First-principles data

1. SrCaAuAl in #38, neutral aluminum on the strontium site, 24 atoms per supercell: HISS mean density of states in a window of roughly ±0.4 eV centred on EF 0.509 states/eV per atom